DFT results

Compound; System; Theory; Remark; Result
isolated slab with 3 metal-atom layers built from bulk P21/c HfO2 in the (010) orientation; zero adsorbate coverage; HSE06 on r²SCAN+rVV10 geometries; "not checked against measurements; it may have no barrier to the lower form; only metastable; the k-mesh can miss a band edge"; "ionisation energy (mean of both faces) 8.42 eV; electron affinity (mean of both faces) 3.47 eV; computed band gap (counting any surface states) 4.95 eV"
substrate-free ZrO2 film 6 cation layers thick, cut parallel to the (001) plane of the antipolar Pbca crystal; indexed with a = 10.1 Å, b = 5.3 Å, c = 5.1 Å, coverage of 2 H2O per 53 Å² on each surface; r²SCAN+rVV10; "the same calculation in HSE06 missed its lab check; sensitive to the arrangement of H; the k-mesh can miss a band edge"; ionisation energy (from the bulk band edge, mean of both faces) 6.45 eV